BaAu12 (C2/m) | DFT (r2SCAN) | a 11.05 Å | b lattice parameter 9.482 Å | cell parameter along the c axis 5.715 Å
Pt<sub>3</sub>Ag<sub>4</sub> (R3), neutral Pt antisite on the Ag site (site 1 of 2), 28-atom cell, Ag-rich | hybrid DFT (HSE06) (remark: doubtful: it includes the strain energy of another functional's geometry) | defect formation energy 0.0 eV